Calculated properties

We ran r2SCAN+DMFT at 600 K with a fixed double counting on VFe14Al (space group Cmmm) (double counting: fixed, kelvin: 600) and found that its smaller of the magnetic-ion shares of the valence and conduction band edge states in DMFT, taken as 0 when no gap exists or a wide band sets it is 0.00 %.